First-principles data

Task: estimate the r2SCAN shifted to the HSE06 gap result for triclinic AmB₂O₄Cl (P1̄, #2).
Answer: refractive index n for 589 nm light polarised at 24° to the c axis 1.79, real part of the refractive index at 589 nm with the electric field 19° off the b axis 1.81 and n (λ = 589 nm, E at 19° to a) 1.83

Task: estimate the r2SCAN+rVV10 shifted to the HSE06 gap result for orthorhombic Rb₂KCaCl₅ (Immm, #71).
Answer: refractive index n_a at 589 nm 1.58, refractive index n along [010] at λ = 589 nm 1.57 and real part of the refractive index for E ∥ c at 589 nm 1.58

Task: estimate the r2SCAN+U shifted to the HSE06 gap result for Li6V5O12 (P1).
Answer: refractive index n for 589 nm light polarised at 46° to the c axis 1.97, refractive index n for 589 nm light polarised at 45° to the c axis 2.43 and n (λ = 589 nm, E at 27° to a) 3.09

Q: What does r2SCAN+rVV10 shifted to the HSE06 gap give for triclinic C₂₀H₁₈N₂O₂S₂ (P1̄, #2)?
A: The n (λ = 589 nm, E at 45° to a) is 2.10, the n (λ = 589 nm, E at 46° to a) is 2.15 and the refractive index n for 589 nm light polarised at 36° to the c axis is 2.80.